We ran DFT-r2SCAN on the (001) surface of V12CoAl3 [Pmmm] (ending in half a plane of V over V2Al and V) and found that its work function Φ is 3.87 eV. When the (211) surface of Ir3Ge7 [Im-3m] (ending in 2 Ge over Ir3Ge3) is calculated with DFT-r2SCAN, the work function Φ is 4.62 eV. We ran DFT-r2SCAN on the (110) surface of Ca6Al7O16 [I-43d] (ending in O over CaAlO) and found that its work function Φ is 2.79 eV. Experiment gives Ca6Al7O16 (C12A7 electride, I-43d) a work function of 2.4 eV. When VFeB(0001) surface [P6̄2m, #189] (outermost layer V₃B, subsurface Fe₃B₂) is calculated with DFT-r2SCAN, the work function Φ is 4.08 eV.